Calculated properties

crystal  case  method  remark  Ni 2p3/2 core-level shift with respect to the substrate line [eV]
pristine NiSi(010) in the Pnma setting with b as the smallest lattice parameter  surface Ni atom (bonded to H and 5 Si, and to Si of the adsorbate; 0.2 Å above the adsorbate-free surface's top heavy atom) beside intact adsorbed SiH3(NiPr2), coverage 0.89 per nm²  RPBE ΔSCF on r2SCAN+rVV10 geometries  its lab check passed, but had no case like this; the thin slab distorts; the surface is metastable, as it has a lower form  -0.46